Simulation summary

We ran DFT-r2SCAN on an O atom (bonded to 1 Ga and 2 Zn; 3.12 Å from the defect) at an O vacancy holding one H (charge -1; as H on metal; the missing O was bonded to 1 In and 2 Zn; nearest metals Zn at 1.9 Å, In at 2.4 Å, Zn at 2.8 Å, Ga at 3.2 Å and Ga at 3.4 Å) in reduced-density amorphous InGaZnO₄ (ρ = 5.24 g cm⁻³) (remark: such values missed their lab check; a learned potential made the glass; metals trap two of the electrons, and in HSE06 such forms are almost never as stable as charge +1) and found that its ¹⁷O NMR quadrupolar coupling parameter C_Q is 5.49 MHz and its EFG asymmetry parameter η is 0.20.

When an O atom (bonded to 1 In, 1 Ga and 3 Zn; 3.98 Å from the defect) at interstitial H (charge -1; as H on metal; nearest metals In at 1.7 Å, Zn at 1.9 Å, Ga at 2.3 Å, Ga at 2.9 Å and In at 3.3 Å) in amorphous In-Ga-Zn oxide (In:Ga:Zn = 1:3:2) is calculated with DFT-r2SCAN (remark: such values missed their lab check; a learned potential made the glass; usually not the lowest form at this charge), the ¹⁷O NMR quadrupolar coupling parameter C_Q is 1.78 MHz and the EFG asymmetry parameter η is 0.35.

We ran LAK on r2SCAN geometries on an O atom (bonded to 3 In and 1 Zn at 2.05 to 2.19 Å) in amorphous In-Zn oxide (In:Zn = 5:1) (defect-free, quenched sample 2) (remark: such values missed their lab check; a learned potential made the glass) and found that its ¹⁷O NMR quadrupolar coupling parameter C_Q is -1.67 MHz.

We ran LAK on r2SCAN geometries on an O atom (bonded to 3 Ga; 2.77 Å from the defect) at interstitial H (charge -1; as H on metal; nearest metals Ga at 1.5 Å, Ga at 2.1 Å, In at 2.8 Å, Ga at 2.8 Å and In at 2.9 Å) in a-InGaO (In:Ga = 1:2) (remark: such values missed their lab check; a learned potential made the glass; usually not the lowest form at this charge) and found that its ¹⁷O NMR quadrupolar coupling parameter C_Q is 5.16 MHz.

When an O atom (bonded to 2 In and 2 Zn; 3.24 Å from the defect) at an O vacancy (charge +2; the missing O was bonded to 2 In and 2 Zn; nearest metals In at 2.0 Å, Zn at 2.4 Å, In at 2.5 Å, Zn at 3.2 Å and Zn at 3.3 Å) in amorphous indium gallium zinc oxide with an atomic ratio of In:Ga:Zn = 1:1:2 is calculated with HSE06 on r2SCAN geometries (remark: such values missed their lab check; a learned potential made the glass; includes a lasting rearrangement of the glass; the sign means little, as η is near 1), the ¹⁷O NMR quadrupolar coupling parameter C_Q is -1.81 MHz.

When an O atom (bonded to 1 Ga and 3 Zn; 3.34 Å from the defect) at interstitial H (charge -1; as a hydroxyl; nearest metals Ga at 2.4 Å, Zn at 2.5 Å, Zn at 2.6 Å, Ga at 2.8 Å and Ga at 3.0 Å) in amorphous indium gallium zinc oxide with an atomic ratio of In:Ga:Zn = 1:1:4 is calculated with HSE06 on r2SCAN geometries (remark: such values missed their lab check; a learned potential made the glass; it may ionize in a larger cell; metals trap two of the electrons, and in HSE06 such forms are almost never as stable as charge +1), the ¹⁷O NMR quadrupolar coupling parameter C_Q is -4.08 MHz.

We ran HSE06 on r2SCAN geometries on an O atom (bonded to 2 In, 1 Ga and 1 Zn; 3.82 Å from the defect) at an O vacancy holding two H (charge 0; as two H on metals; the missing O was bonded to 2 In and 2 Zn; nearest metals Zn at 2.0 Å, In at 2.1 Å, In at 2.2 Å, Zn at 2.5 Å and Zn at 3.4 Å) in amorphous indium gallium zinc oxide with an atomic ratio of In:Ga:Zn = 2:1:1 (remark: such values missed their lab check; a learned potential made the glass) and found that its ¹⁷O NMR quadrupolar coupling parameter C_Q is 1.86 MHz.

When an O atom (bonded to 2 In, 1 Ga and 1 Zn at 1.87 to 2.37 Å) in amorphous indium gallium zinc oxide with an atomic ratio of In:Ga:Zn = 2:1:2 (no defects, quench #4) is calculated with LAK on r2SCAN geometries (remark: such values missed their lab check; a learned potential made the glass), the ¹⁷O NMR quadrupolar coupling parameter C_Q is -2.51 MHz.

We ran HSE06 on r2SCAN geometries on an O atom (bonded to 3 In and 1 Zn; 3.03 Å from the defect) at an O vacancy holding one H (charge -1; as H on metal; the missing O was bonded to 2 In and 2 Ga; nearest metals In at 1.5 Å, Zn at 1.7 Å, In at 2.3 Å, Ga at 2.8 Å and Ga at 3.7 Å) in amorphous indium gallium zinc oxide with an atomic ratio of In:Ga:Zn = 4:2:3 (remark: such values missed their lab check; a learned potential made the glass; metals trap two of the electrons, and in HSE06 such forms are almost never as stable as charge +1; the sign means little, as η is near 1) and found that its ¹⁷O NMR quadrupolar coupling parameter C_Q is -1.92 MHz.